formula, case, theory, remark, "initial-state B 1s core-level binding-energy shift relative to the perfect crystal, averaged over 3 atoms 2.0 Å from the defect center [eV]", "initial-state B 1s core-level binding-energy shift relative to the perfect crystal, averaged over 2 atoms 2.7 Å from the defect center [eV]", "initial-state B 1s core-level binding-energy shift relative to the perfect crystal, averaged over 3 atoms 3.2 Å from the defect center [eV]"
c-BN, "C-Be pair (C_N–Be_B), charge 0", r2SCAN, "such values missed their lab check, which had only other elements", -0.63, -0.18, 0.05